DFT results

Compound	Space group	Case	Functional	Result
Cl1 Sb1 Se1	C2, #5	-	rVV10	density 4.449 g/cm³; mean distance to the nearest neighbour 2.727 Å; lattice constant a 12.07 Å; lattice constant b 8.270 Å; lattice constant c 9.273 Å; β of the conventional cell 130.4 °
C2H4P4	Cc, #9	at 3 GPa	r²SCAN+D3(BJ)-ATM	mean electron mass 0.55 m_e
Fe1 Pt2 Zn1	P4/mmm, #123	-1.2% biaxial strain in the (001) plane	BLYP	density of states within about 0.2 eV of the Fermi level 0.472 states/eV per atom; mean Fermi velocity 5.806 10⁵ m/s; spin polarisation near the Fermi level -38.74 %; largest spin moment on one atom 2.977 μB
Ag1 Al1 Ir1 Nb1	P42/mmc, #131	-	DFT (PBEsol)	volume 15.7 Å³/atom